Calculated properties

The point defect Co_Si in zinc-blende GeSi was studied in DFT-HSE06 (remark: unreliable, as a larger cell changes the relaxation energy greatly; this method missed its lab check on levels), where its mean phonon energy (electron capture at charge 0) equals 32 meV.
Within DD-RSH-CAM, the point defect Rh_In in indium arsenide (remark: a lower state may be missing; unreliable, as a larger cell changes the relaxation energy greatly; this method missed its lab check on levels) is found to have a mean phonon energy (hole capture at charge 0) of 17 meV.
The point defect Nb_Ge in germanium was studied in r2SCAN with HSE06 band edges (remark: an unsure finite-size correction; a charge may not be stable; unreliable, as a larger cell changes the relaxation energy greatly; this method missed its lab check on levels), where its mean phonon energy (hole capture at charge -1) equals 17 meV.
The point defect Sb_Ga in gallium arsenide was studied in r2SCAN with HSE06 band edges (remark: unreliable, as a larger cell changes the relaxation energy greatly), where its mean phonon energy (electron capture at charge +2) equals 23 meV.
The point defect C_i in c-boron phosphide was studied in r2SCAN with HSE06 band edges (remark: a lower state may be missing; unreliable, as a larger cell changes the relaxation energy greatly), where its mean phonon energy (hole capture at charge 0) equals 68 meV.
Within DD-RSH-CAM, the point defect Ti_i in α-tin monoxide (remark: an unsure finite-size correction; a lower state may be missing; unreliable, as a larger cell changes the relaxation energy greatly; this method missed its lab check on levels) is found to have a mean phonon energy (hole capture at charge +1) of 41 meV.
The point defect W_Al in aluminum antimonide was studied in DD-RSH-CAM (remark: unreliable, as a larger cell changes the relaxation energy greatly), where its mean phonon energy (electron capture at charge +1) equals 23 meV.
The point defect Cr_W in tungstenite (tungsten disulfide) (No. 194) was studied in r2SCAN+rVV10 with HSE06 band edges (remark: unreliable, as a larger cell changes the relaxation energy greatly; this method missed its lab check on levels), where its mean phonon energy (hole capture at charge -1) equals 28 meV.
The point defect Cr_Si in silicon was studied in DFT-HSE06 (remark: may be too deep; unreliable, as a larger cell changes the relaxation energy greatly; this method missed its lab check on levels), where its mean phonon energy (hole capture at charge -1) equals 32 meV.
Within r2SCAN with HSE06 band edges, the point defect Ru_B in zinc-blende boron arsenide (remark: unreliable, as a larger cell changes the relaxation energy greatly) is found to have a mean phonon energy (hole capture at charge 0) of 32 meV.